First-principles data

Crystal & Symmetry & Method & Remark & Mean Fermi velocity [10⁵ m/s] \\
\hline
BaSrMgPd & R3m & HSE06 & doubtful & 4.056 \\
HgBi2 & P-3m1 & HSE06 & doubtful & 7.310 \\